Calculated properties

According to PBEsol ΔSCF on r2SCAN+rVV10 geometries, a surface Cu atom (bonded to O, and to C of the adsorbate; 0.6 Å below the adsorbate-free surface's top heavy atom) beside reacted Hf(MeCp)2Me(OMe) (split into C13H17HfO (on O) and CH3 (on Cu)) on clean Cu2O(111) (θ = 0.81 nm⁻²) (remark: its lab check passed, but had no case like this; another termination may be more stable; the surface is metastable, as it has a lower form; includes a rearrangement of the slab; other products may be lower; less sure for a transition metal in a compound) has a core-level Cu 2p3/2 binding-energy shift (relative to the substrate's own line) of 0.06 eV.